Simulation summary

Au$_{2}$TlSb (space group #123) / SevenNet-l3i5 (machine-learned potential) / minimum optical phonon frequency ω$_{min}$ at the Γ point (imaginary modes negative) 12.96 cm^-1
ordered Hf$_{0.5}$Zr$_{0.5}$Mo$_{2}$O$_{8}$ (space group #12), +1% uniaxial deformation along [100] / GGA-PBEsol (remark: doubtful) / directionally averaged hole effective mass (harmonic mean) 2.221 mₑ
GaMn$_{2}$WB$_{4}$ (space group #47) / PET-OMat-S (machine-learned potential) / ΔE$_{f}$ -0.27 eV per atom
PdTe$_{2}$Br$_{6}$ (space group #2) / HSE06+D3(BJ) / calculated minimum vertical band gap 2.310 eV / directionally averaged hole effective mass (harmonic mean) 1.333 mₑ
Ni$_{3}$VSe$_{4}$ (space group #111), ε$_{biax}$ = +2% in the (001) plane / MS0 / DOS within ~0.2 eV of E$_{F}$ 1.012 states/eV per atom
ordered Mg$_{0.25}$Cd$_{0.25}$Zn$_{0.25}$Hg$_{0.25}$Te (space group #25), uniaxial strain ∥ [010]: +2%, transverse dimensions constant / r²SCAN / directionally averaged hole effective mass (harmonic mean) 0.228 mₑ / energy difference ΔE with respect to the unstrained lattice 2.570 meV atom⁻¹ / uniaxial stress σ (positive in tension) 1.309 GPa
CrVO4-type PVO4 (space group Cmcm), spins up-up-down-down / PBEsol+U / magnetization M 0.00 μ_B/atom
Ga$_{4}$Fe$_{2}$Sc (space group #139) / MACE-MPA-0 (machine-learned potential) (remark: without LO-TO splitting) / maximum zone-center phonon frequency (no LO-TO splitting) 270 cm^-1
VPt5Ag2 (space group I4/mmm) / r²SCAN / mean atomic volume 15.4 A^3/atom
YLaRb$_{2}$Te$_{4}$ (space group #10) / HSEsol (remark: doubtful) / CBM effective mass 0.49 mₑ
NOBrF$_{4}$ (space group #108), P = 1 GPa / AK13 (remark: doubtful) / directionally averaged hole effective mass (harmonic mean) 7.326 mₑ
calcium peroxide (space group #205) / MACE-MPA-0 (machine-learned potential) / ΔE$_{f}$ -2.12 eV per atom [measured: CaO2 (I4/mmm): formation enthalpy -157.5 kcal/mol]
Cu$_{2}$PbO$_{3}$ (space group #59) / r²SCAN / mean atomic volume 14.4 A^3/atom
Cu$_{3}$POSe$_{3}$ (space group #8) / LDA (remark: doubtful: the gap is so narrow that the bands may be crossed or inverted) / calculated minimum vertical band gap 0.525 eV
ReV2S4Se2 (space group P3m1), on the lattice of Ta2ReS4Se2 / v2-sregTM / DOS within ~0.2 eV of E$_{F}$ 0.596 states/eV per atom / spin polarization near E$_{F}$ 19.60 % / largest local spin magnetic moment μ$_{spin}$ 1.115 Bohr magnetons
MoTaSi$_{2}$C$_{4}$ (space group #156) / MACE-MPA-0 (machine-learned potential) (remark: without LO-TO splitting) / maximum zone-center phonon frequency (no LO-TO splitting) 640 cm^-1